Mo3 Ta5 in Pmm2, substitutional niobium impurity at the molybdenum site (next to 2 Mo and 6 Ta), 1 in 12 by r2SCAN+SOC (remark: doubtful: it includes the strain energy of another functional's geometry) => ΔE_sub 0.40 eV
ScSbNi2O6 in R3, Ge substituting for Ni (site 2 of 2), 1 in 8 by OFR2 (remark: doubtful: it includes the strain energy of another functional's geometry) => ΔE_sub 1.20 eV
Ir6 Nb1 W1 in P-6m2, substitutional titanium impurity at the tungsten site, 1 in 6 by r2SCAN => ΔE_sub -1.83 eV
Cl2 P1 Rh1, substitutional tellurium impurity at the phosphorus site in a sheet, 1 in 9 by MACE-MPA-0+D3(BJ) (machine-learned potential) => ΔE_sub 0.85 eV
Al2 S1 Se2 in I4_1md, substitutional chlorine impurity at the sulfur site, 1 in 6 by PBEsol => ΔE_sub 1.15 eV
perovskite BaSnO3, substitutional silicon impurity at the tin site, 1 in 8 by LDA (remark: doubtful: it includes the strain energy of another functional's geometry) => ΔE_sub -2.35 eV
As2 Au1 Cs5 in R-3m, substitutional cadmium impurity at the gold site, 1 in 4 by HSE06 (remark: doubtful: it includes the strain energy of another functional's geometry) => ΔE_sub 1.18 eV
ordered Cd0.25Zn0.75Se0.25Te0.75 in R3m, substitutional iodine impurity at the tellurium site (site 3 of 3), 1 in 12 by LDA (remark: doubtful: it includes the strain energy of another functional's geometry) => ΔE_sub 0.85 eV